DFT results

- As2BaNiV (space group I-4m2): DFT (PBEsol) magnetic moment 0.20 μ_B/atom
- Co3FePt2 (space group P2/m): optB86b-vdW magnetic moment 1.39 μ_B/atom
- GaGe2Mn2Zn (space group Cmcm): DFT (PBEsol) magnetic moment 0.64 μ_B/atom
- CuTi3Zn2 (space group P4/mmm): PBEsol+SOC (remark: doubtful) magnetic moment 0.08 μ_B/atom
- NiPd2Ta (space group P4/mmm), biaxially strained by -2.4% in the (001) plane: WC magnetic moment 0.00 μ_B/atom
- Mn3Mo (space group Immm): DFT (PBEsol) magnetic moment 0.81 μ_B/atom
- MnRuTe4 (space group P2/m): rVV10 magnetic moment 0.48 μ_B/atom
- CoGe2LaMn (space group I-4m2): DFT-LDA magnetic moment 0.44 μ_B/atom
- AgFr2I6Mo (space group Fm-3m): DFT (PBEsol) magnetic moment 0.30 μ_B/atom
- B2Co2Pr (space group I4/mmm): HSE06 hybrid DFT magnetic moment 0.38 μ_B/atom [measured: saturation moment per atom 0.6 μB]
- 1T-Te2V, biaxially strained by -3% in the (0001) plane: HSE06+D3(BJ) magnetic moment 0.52 μ_B/atom
- F4MoN2 (space group P-1), +1.6% [100] uniaxial strain: r2SCAN+rVV10 magnetic moment 0.29 μ_B/atom